DFT results

Q: What does DFT-r2SCAN give for Al on Si's site in β-Si3N4 (P63/m) (charge -1)?
A: The mean QTAIM charge q(N) of 4 atoms 1.8 Å from the centre of the defect is -2.32 e, the mean QTAIM charge q(Si) of 2 atoms 2.9 Å from the centre of the defect is 3.09 e, the mean QTAIM charge q(Si) of 4 atoms 3.0 Å from the centre of the defect is 3.08 e, the mean QTAIM charge q(Si) of 2 atoms 3.1 Å from the centre of the defect is 3.09 e, the net Bader charge of one nitrogen atom located 3.1 Å from the centre of the defect is -2.32 e and the net Bader charge of one nitrogen atom located 3.3 Å from the centre of the defect is -2.32 e.

Task: estimate the r²SCAN on r²SCAN+rVV10 geometries result for an N atom (bonded to C and N) of intact adsorbed 1,2,4-triazole on dehydrated amorphous SiO2 with strained, exposed Si sites and 1.4 free OH/nm² (coverage 0.69 per nm²) (remark: one small patch, and a learned potential made the glass; the surface is metastable, as it has a lower form).
Answer: Bader charge on N in the ground state -0.69 e